bare WC(0001), ending in W, ordered monolayer of the thiol C18H38S (R-SH → RS* + ½ H2, R = octadecyl), 4.55 molecules per nm², 1 per cell by rev-vdW-DF2 (remark: this kind of calculation missed its lab check) → monolayer thickness (from the uncoated surface's top atom to the molecules', not counting H) 19.6 Å
clean Ru(0001), ordered monolayer of the amine C10H6F17N (R-NH2 → RNH2*, R = 1H,1H,2H,2H-perfluorodecyl), 2.27 molecules per square nanometre, with 1 in the computational cell by rev-vdW-DF2 (remark: this kind of calculation missed its lab check) → monolayer thickness (from the uncoated surface's top atom to the molecules', not counting H) 10.2 Å
clean (101) facet of anatase-phase TiO$_{2}$, ordered monolayer of the carboxylic acid C13H23F3O2 (R-COOH → RCOO* + H*, R = 12,12,12-trifluorododecyl, H* on a surface anion), 3.88 molecules per square nanometre, with 3 in the computational cell by rev-vdW-DF2 (remark: this kind of calculation missed its lab check; protons moved, so the layer isn't quite the equation's product) → monolayer thickness (from the uncoated surface's top atom to the molecules', not counting H) 13.6 Å
bare TiC(100), ordered monolayer of the phosphonic acid C12H27O3P (R-PO(OH)2 → RPO3H* + ½ H2, R = dodecyl), 3.06 molecules per nm², 2 per cell by rev-vdW-DF2 (remark: this kind of calculation missed its lab check) → monolayer thickness (from the uncoated surface's top atom to the molecules', not counting H) 11.3 Å
clean Ni(111), ordered monolayer of the thiol C10H5F17S (R-SH → RS* + ½ H2, R = 1H,1H,2H,2H-perfluorodecyl), 2.75 molecules per square nanometre, with 1 in the computational cell by rev-vdW-DF2 (remark: this kind of calculation missed its lab check) → monolayer thickness (from the uncoated surface's top atom to the molecules', not counting H) 11.9 Å
bare monoclinic WO3(001), ordered monolayer of C6H6O (R-OH → RO* + H*, R = phenyl, H* on a surface anion), 1.84 molecules per nm², 1 per cell by rev-vdW-DF2 (remark: this kind of calculation missed its lab check; protons moved, so the layer isn't quite the equation's product) → monolayer thickness (from the uncoated surface's top atom to the molecules', not counting H) 3.0 Å
clean Pt(111), ordered monolayer of the phosphonic acid C2H7O3P (R-PO(OH)2 → RPO3H* + ½ H2, R = ethyl), 4.28 molecules per square nanometre, with 2 in the computational cell by rev-vdW-DF2 (remark: this kind of calculation missed its lab check) → monolayer thickness (from the uncoated surface's top atom to the molecules', not counting H) 4.9 Å
bare (0001) surface of θ-TaN ending in an Ta layer, ordered monolayer of the amine C12H27N (R-NH2 → RNH2*, R = dodecyl), 3.84 molecules per square nanometre, with 2 in the computational cell by rev-vdW-DF2 (remark: this kind of calculation missed its lab check) → monolayer thickness (from the uncoated surface's top atom to the molecules', not counting H) 12.3 Å
bare tetragonal SrTiO3(001), TiO2-ended, ordered monolayer of the phosphonic acid C4H11O3P (R-PO(OH)2 → RPO3H* + H*, R = butyl, H* on a surface anion), 2.2 molecules per square nanometre, with 2 in the computational cell by rev-vdW-DF2 (remark: this kind of calculation missed its lab check) → monolayer thickness (from the uncoated surface's top atom to the molecules', not counting H) 5.7 Å
clean Ta(110), ordered monolayer of the phosphonic acid C11H25O3P (R-PO(OH)2 → RPO3H* + ½ H2, R = undecyl), 4.35 molecules per square nanometre, with 1 in the computational cell by rev-vdW-DF2 (remark: this kind of calculation missed its lab check) → monolayer thickness (from the uncoated surface's top atom to the molecules', not counting H) 14.8 Å
clean TiN(100) surface, ordered monolayer of the thiol C6HF5S (R-SH → RS* + ½ H2, R = pentafluorophenyl), 3.2 molecules per square nanometre, with 2 in the computational cell by rev-vdW-DF2 (remark: this kind of calculation missed its lab check) → monolayer thickness (from the uncoated surface's top atom to the molecules', not counting H) 6.3 Å